Simulation summary

MgCoO2 (P3m1)
functional: PET-OMat-S (machine-learned potential)
remark: not the ground state
shear modulus (VRH average): 35.73 GPa
E_VRH: 97.52 GPa
elastic modulus C11: 177.9 GPa
elastic modulus C12: 106.3 GPa
elastic modulus C13: 93.41 GPa
elastic modulus C33: 147.0 GPa

In3P2Sb (Imm2, No. 44), in the In3As2Sb lattice
functional: DFT (PBEsol)
shear modulus (VRH average): 26.47 GPa
E_VRH: 64.98 GPa
Poisson's ratio (Voigt–Reuss–Hill average): 0.228
speed of sound (longitudinal, polycrystalline): 3.941 km/s
S-wave velocity of the polycrystalline material: 2.341 km/s
Debye temperature (elastic): 247.6 K

bismuth ruthenium iron oxide (Bi2RuFeO6) (R3, No. 146)
functional: SevenNet-0 (machine-learned potential)
shear modulus (VRH average): 27.08 GPa
E_VRH: 73.41 GPa
elastic modulus C11: 142.7 GPa
elastic modulus C12: 97.42 GPa
elastic modulus C13: 57.82 GPa
elastic modulus C33: 92.66 GPa

intermetallic MoLi7 (Fm-3m, No. 225)
functional: PET-OMat-S (machine-learned potential)
shear modulus (VRH average): 8.84 GPa
E_VRH: 23.36 GPa
elastic modulus C11: 25.27 GPa
elastic modulus C12: 20.04 GPa
elastic modulus C44: 18.72 GPa
Poisson's ratio (Voigt–Reuss–Hill average): 0.321